Calculated properties

CaNa2O2 in P-3m1 / AFQMC on cohesion (against r2SCAN) / AFQMC correction to the cohesive energy: -0.08 eV/atom
SiNCl in Pca21 / AFQMC on cohesion (against r2SCAN) / AFQMC correction to the cohesive energy: 0.08 eV/atom
CdAgNaSe2 in P3m1 / AFQMC on cohesion (against r2SCAN) / AFQMC correction to the cohesive energy: -0.01 eV/atom
RaSrNI in R-3m / AFQMC on cohesion (against r2SCAN+rVV10) / AFQMC correction to the cohesive energy: -0.15 eV/atom
alpha-quartz GeO2 in P3121 / AFQMC on cohesion (against r2SCAN) / AFQMC correction to the cohesive energy: 0.05 eV/atom
rock-salt NaF in Fm-3m / AFQMC on cohesion (against r2SCAN+rVV10) / AFQMC correction to the cohesive energy: 0.02 eV/atom
Sc4C3 in I-43d / AFQMC on cohesion (against r2SCAN) / AFQMC correction to the cohesive energy: -0.15 eV/atom
MgCaS2 in R-3m / AFQMC on cohesion (against r2SCAN) / AFQMC correction to the cohesive energy: -0.05 eV/atom
BeGeAs2 in I-42d / AFQMC on cohesion (against r2SCAN+rVV10) / AFQMC correction to the cohesive energy: -0.14 eV/atom
scheelite-type CaSeO4 / AFQMC on cohesion (against r2SCAN) / AFQMC correction to the cohesive energy: -0.03 eV/atom
CdBeSi2P4 in I-42m / AFQMC on cohesion (against r2SCAN) / AFQMC correction to the cohesive energy: 0.08 eV/atom
ilmenite AgSbO3 in R-3 / AFQMC on cohesion (against r2SCAN) / AFQMC correction to the cohesive energy: -0.02 eV/atom
LiZnP in F-43m / AFQMC on cohesion (against r2SCAN) / AFQMC correction to the cohesive energy: 0.03 eV/atom
ZrCaN2 in R-3m / AFQMC on cohesion (against r2SCAN) / AFQMC correction to the cohesive energy: 0.08 eV/atom
ordered Cs0.5Li0.5Cl in P4/nmm / AFQMC on cohesion (against r2SCAN+rVV10) / AFQMC correction to the cohesive energy: -0.02 eV/atom
NaCaYCdF8 in I-4m2 / AFQMC on cohesion (against r2SCAN) / AFQMC correction to the cohesive energy: -0.03 eV/atom